Simulation summary

Formula & System & Method & Remark & ICOHP(S-Mo), mean for added S bonded to 4 Mo [eV] & Average S–Mo ICOBI of added S atoms coordinated to 4 Mo \\
\hline
Mo(110) surface carrying 1.2 adsorbed sulfur atoms per nm², with no termination before adsorption & 0.84 nm² slab cell & r2SCAN+rVV10 & from a provisional projection & -2.54 & 0.43 \\